DFT results

According to r2SCAN, S substituting for C in VMoC (Pca21) (1 in 8) has a lattice constant a of 5.982 Å, a lattice constant b of 4.619 Å, a lattice constant c of 5.205 Å, a mean distance from the doped site to its 6 nearest neighbours of 2.260 Å and a change in volume per atom of 3.447 %.
At the r2SCAN level, N substituting for O (site 2 of 6) in MgZnO2 (#6) (1 in 16) shows a lattice constant a of 5.124 Å, a lattice constant b of 6.549 Å, a lattice constant c of 5.674 Å, a mean distance from the doped site to its 4 nearest neighbours of 2.027 Å and a change in volume per atom of 0.656 %.
At the PBEsol level, Zn substituting for Fe (9-fold site) in Fe3Al4 (I4/mmm) (1 in 15) shows a lattice constant a of 2.991 Å, a lattice constant c of 19.61 Å, a mean distance from the doped site to its 9 nearest neighbours of 2.544 Å and a change in volume per atom of 1.129 %.
According to r2SCAN, Cu substituting for Au in LaAu2Ge2 (#139) (1 in 10) has a lattice constant a of 4.434 Å, a lattice constant c of 10.50 Å, a mean distance from the doped site to its 4 nearest neighbours of 2.524 Å and a change in volume per atom of -1.399 %.
At the r2SCAN level, In2NP (#8) shows a lattice constant a of 14.27 Å, a lattice constant b of 3.853 Å and a lattice constant c of 9.161 Å.
At the r2SCAN level, Hf3Au2CuAl3 (P-62m) shows a lattice constant a of 6.736 Å, a lattice constant c of 4.011 Å, a density of 11.32 g/cm³, a mean distance to the nearest neighbour of 2.644 Å and a shortest distance between two atoms of 2.573 Å.
According to r2SCAN+D3(BJ), Se substituting for Si in 1T-silicon ditelluride (5.56% Se) has a lattice constant a of 3.792 Å, a lattice constant c of 6.716 Å, a mean distance from the doped site to its 6 nearest neighbours of 2.850 Å and a change in volume per atom of 0.393 %.
At the r2SCAN level, In substituting for Zr in Na2ZrTeO6 (R-3) (1 in 4) shows a lattice constant a of 5.531 Å, a lattice constant c of 13.65 Å, a mean distance from the doped site to its 6 nearest neighbours of 2.137 Å and a change in volume per atom of 0.663 %.
In experiments on ScN (cubic, Fm-3m), the density is 4.21 g/cm³ (theoretical density). At the HSE06 level, zinc-blende ScN (F-43m) shows a lattice constant a of 4.864 Å, a density of 3.404 g/cm³, a mean distance to the nearest neighbour of 2.106 Å and a mean distance from Sc to its 4 nearest neighbours of 2.106 Å.
At the r2SCAN level, Ta substituting for In (site 2 of 3) in Pt3In2 (P63/mmc) (1 in 16) shows a lattice constant a of 5.609 Å, a lattice constant c of 13.82 Å, a mean distance from the doped site to its 6 nearest neighbours of 2.654 Å and a change in volume per atom of -0.146 %.
According to r2SCAN, Sb substituting for Te in Na3TeF (#166) (1 in 7) has a lattice constant a of 6.603 Å, a lattice constant c of 8.081 Å, a mean distance from the doped site to its 12 nearest neighbours of 3.317 Å and a change in volume per atom of 0.653 %.
According to r2SCAN, HfZr4TiN6 (#6) has a lattice constant a of 5.548 Å, a lattice constant b of 3.200 Å and a lattice constant c of 7.829 Å.
At the r2SCAN level, Ti3V2N4 (#12) shows a lattice constant a of 9.763 Å, a lattice constant b of 2.948 Å, a lattice constant c of 7.381 Å, a density of 5.580 g/cm³, a mean distance to the nearest neighbour of 2.027 Å and a β of the conventional cell of 122.4 °.
At the r2SCAN level, Ta3W4 (#139) shows a lattice constant a of 3.205 Å and a lattice constant c of 22.74 Å.
According to HSE06, In2Al2PAs3 (P3m1) has a lattice constant a of 4.114 Å and a lattice constant c of 13.57 Å.
At the PBEsol level, InAsS (#11) shows a lattice constant a of 3.945 Å, a lattice constant b of 3.837 Å and a lattice constant c of 8.413 Å.
At the PBEsol level, Cd substituting for Ag (site 1 of 3) in Ti2Co5Ag3 (#156) (16.7% Cd) shows a lattice constant a of 2.663 Å, a lattice constant c of 22.12 Å, a mean distance from the doped site to its 12 nearest neighbours of 2.722 Å and a change in volume per atom of 0.828 %.
Experimentally, MnAl12 (Im-3) has a = 7.5 Å (1/0 cubic approximant). According to r2SCAN, MnAl12 (Im-3) has a lattice constant a of 7.413 Å.
According to r2SCAN, Zn substituting for Al (next to 5 Al, 8 Cu and 1 Zr) in ZrCu7Al5 (Cm) (1 in 10) has a lattice constant a of 9.806 Å, a lattice constant b of 8.482 Å, a lattice constant c of 4.865 Å, a mean distance from the doped site to its 14 nearest neighbours of 2.774 Å and a change in volume per atom of -0.241 %.
At the PBEsol level, N substituting for O (5-fold site) in YbCrO3 (ytterbium chromite) (#62) (1 in 24) shows a lattice constant a of 5.487 Å, a lattice constant b of 7.403 Å, a lattice constant c of 5.115 Å, a mean distance from the doped site to its 2 nearest neighbours of 1.857 Å and a change in volume per atom of -0.118 %.
At the r2SCAN level, Ge substituting for Si (next to 4 Hf, 4 Nb and 1 Zr) in HfZrNb2Si2 (#107) (1 in 10) shows a lattice constant a of 3.823 Å, a lattice constant c of 14.75 Å, a mean distance from the doped site to its 9 nearest neighbours of 2.786 Å and a change in volume per atom of 0.284 %.
According to r2SCAN, ScPdIn2 (#63) has a lattice constant a of 4.375 Å, a lattice constant b of 10.28 Å, a lattice constant c of 7.308 Å, a density of 7.700 g/cm³, a mean distance to the nearest neighbour of 2.742 Å and a shortest distance between two atoms of 2.701 Å.
According to r2SCAN, MgAu14Cu (P4/mmm) has a lattice constant a of 5.755 Å and a lattice constant c of 8.274 Å.
At the PBEsol level, BaCaHgBi2 (#36) shows a lattice constant a of 4.839 Å, a lattice constant b of 18.53 Å, a lattice constant c of 7.435 Å, a density of 7.929 g/cm³, a mean distance to the nearest neighbour of 3.110 Å and a shortest distance between two atoms of 2.936 Å.
At the r2SCAN level, Pb substituting for P in CuPN2 (#122) (1 in 8) shows a lattice constant a of 4.509 Å, a lattice constant c of 7.953 Å, a mean distance from the doped site to its 4 nearest neighbours of 2.108 Å and a change in volume per atom of 5.627 %.
According to r2SCAN, Tl substituting for Al in UNi4Al (F-43m) (1 in 4) has a lattice constant a of 6.863 Å, a mean distance from the doped site to its 16 nearest neighbours of 2.928 Å and a change in volume per atom of 2.087 %.
According to r2SCAN, ZnInGaSe3Te (#1) has a lattice constant a of 5.867 Å, a lattice constant b of 5.876 Å and a lattice constant c of 6.905 Å.
At the PBEsol level, HfFeIr2Co2Ga2 (#115) shows a lattice constant a of 4.012 Å, a lattice constant c of 6.627 Å, a density of 13.64 g/cm³, a mean distance to the nearest neighbour of 2.550 Å and a mean distance from Co to its 13 nearest neighbours of 2.711 Å.
At the PBEsol level, Be substituting for Fe in L12 Fe3Ga (8.33% Be) shows a lattice constant a of 3.577 Å, a mean distance from the doped site to its 12 nearest neighbours of 2.513 Å and a change in volume per atom of -1.758 %.
According to r2SCAN, As substituting for O (site 6 of 8) in LaTiNO2 (P1) (6.25% As) has a lattice constant a of 5.709 Å, a lattice constant b of 5.678 Å, a lattice constant c of 7.938 Å, a mean distance from the doped site to its 2 nearest neighbours of 2.358 Å and a change in volume per atom of 4.419 %.
At the r2SCAN level, Y8SbTe4Se3 (#166) shows a lattice constant a of 8.487 Å and a lattice constant c of 21.10 Å.
At the HSE06 level, Ba2HgAsSb (#11) shows a lattice constant a of 8.177 Å, a lattice constant b of 4.742 Å, a lattice constant c of 10.03 Å, a density of 5.996 g/cm³, a mean distance to the nearest neighbour of 2.870 Å and a β of the conventional cell of 106.8 °.